First-principles data

At the r2SCAN+rVV10 level, In(101) bonded to La$_{2}$SiO$_{5}$(100) (X1 oxyorthosilicate type) (remark: this method failed a lab check: a work of adhesion's change between two substrates) shows an interfacial work of separation of 0.86 J/m2 and a W$_{adh}$ (upper limit 2 × metal surface energy) of 0.86 J/m2.
According to r2SCAN+rVV10, cubic LuMg(100)/tetragonal Ti$_{5}$Te$_{4}$(110) has an interfacial work of separation of 1.67 J/m2, a shortest nearest-neighbour distance across the interface of 2.86 Å and a junction contact potential of -0.58 eV.
According to r2SCAN+rVV10, Fd-3m NdMg2(100) on Cmcm SnSe(010) (remark: this method failed a lab check: work of separation) has an interfacial work of separation of 1.27 J/m2.
According to r2SCAN+rVV10, hexagonal MoS$_{2}$(0001)/triclinic Nb$_{2}$Se$_{9}$(010) has an interfacial work of separation of 0.23 J/m2, a shortest nearest-neighbour distance across the interface of 3.25 Å and an interfacial dipole of 0.11 eV.
At the r2SCAN+rVV10 level, trigonal SrMg$_{2}$N$_{2}$(10-11)/trigonal B$_{2}$O$_{3}$(01-11) shows an interfacial work of separation of 1.20 J/m2, a shortest nearest-neighbour distance across the interface of 1.47 Å and an interfacial dipole of -1.57 eV.
At the r2SCAN+rVV10 level, hexagonal Zr$_{5}$Al$_{3}$C(10-11)/cubic ZnTe(110) (remark: this method failed a lab check: work of separation) shows an interfacial work of separation of 1.78 J/m2.
According to r2SCAN+rVV10, orthorhombic perovskite YScO$_{3}$(001)/cubic ZnSe(110) has an interfacial work of separation of 1.30 J/m2, a shortest nearest-neighbour distance across the interface of 1.95 Å and an interfacial dipole of -0.79 eV.
According to r2SCAN+rVV10, fcc Cu(110)/pyrochlore-type La$_{2}$Zr$_{2}$O$_{7}$(110) (remark: this method failed a lab check: work of separation) has an interfacial work of separation of 0.92 J/m2.
At the r2SCAN+rVV10 level, tetragonal InGaAs$_{2}$(100) [zincblende (110)]/cubic MgRh$_{2}$O$_{4}$(110) shows an interfacial work of separation of 2.15 J/m2, a shortest nearest-neighbour distance across the interface of 1.85 Å and an interfacial dipole of 0.36 eV.
At the r2SCAN+rVV10 level, α-Ga(100)/hexagonal Ti(0001) shows an interfacial work of separation of 3.38 J/m2, a shortest nearest-neighbour distance across the interface of 2.59 Å and a junction contact potential of -0.23 eV.
According to r2SCAN+rVV10, Im-3m Nb(111) on R-3c Al2O3(0001) (remark: this method failed a lab check: work of separation) has an interfacial work of separation of 3.25 J/m2.
According to r2SCAN+rVV10, P63/mmc Ti2AlN(0001) on I41md TaAs(101) has an interfacial work of separation of 4.14 J/m2, a shortest nearest-neighbour distance across the interface of 2.36 Å and a junction contact potential of 0.22 eV.
At the r2SCAN+rVV10 level, tetragonal InGaAs$_{2}$(100) [zincblende (110)]/cubic BeS(110) shows an interfacial work of separation of 0.27 J/m2, a shortest nearest-neighbour distance across the interface of 2.42 Å and an interfacial dipole of -0.49 eV.
According to r2SCAN+rVV10, Bi(0001) bonded to SrSnO$_{3}$(001) (orthorhombic perovskite type) (remark: this method failed a lab check: a work of adhesion's change between two substrates) has an interfacial work of separation of 0.52 J/m2, a W$_{adh}$ (upper limit 2 × metal surface energy) of 0.52 J/m2 and a Young contact angle θ$_{Y}$ of 49 °.
At the r2SCAN+rVV10 level, monoclinic As$_{2}$Te$_{3}$(100)/α-GaF$_{3}$(0001) shows an interfacial work of separation of 0.24 J/m2, a shortest nearest-neighbour distance across the interface of 2.66 Å and an interfacial dipole of -2.44 eV.
According to r2SCAN+rVV10, inverse perovskite Ti$_{3}$AlN(110)/cubic ZnSe(110) (remark: this method failed a lab check: work of separation) has an interfacial work of separation of 2.65 J/m2.